{"formula": "Ti2SiN", "sg": "R-3m", "xc": "BEEF-vdW", "calculated band gap [eV]": 0.00}
{"formula": "YZrN2", "sg": "R-3m", "case": "(10-10) surface, 9.5 Å film", "xc": "DFT (LDA)", "calculated band gap [eV]": 0.00}